Calculated properties

According to LAK on r2SCAN geometries, an O atom (bonded to 1 In and 2 Ga at 1.85 to 2.18 Å) in InGaZnO₄ (amorphous, low density, 5.24 g/cm³) (defect-free, quenched sample 4) (remark: such values missed their lab check; a learned potential made the glass) has a quadrupole coupling C_Q of ¹⁷O of 5.70 MHz.